{"formula": "amorphous SiO2 with 4.1 OH per nm²", "case": "reaction [C4H11O2Si]* + Ru(tmm)(CO)3 → [C4H11O2Si]Ru(tmm)(CO)2* + CO (Ru(tmm)(CO)3 = tricarbonyl(trimethylenemethane)ruthenium) at a full inhibitor layer of butyltrihydroxysilane (bound by Si(nBu)(OH)3 + H* → SiC4H11O2* + H2O; 2.8 per nm²), 1.45 nm² cell", "xc": "optB88-vdW//r2SCAN+rVV10", "remark": "not checked against measurements; an unconfirmed saddle; one patch of a glass that a learned potential made; the slab has a lower form", "ΔE‡ relative to the separated reactants [eV]": 0.69, "ΔE‡ (from the adsorbed state) [eV]": 1.60}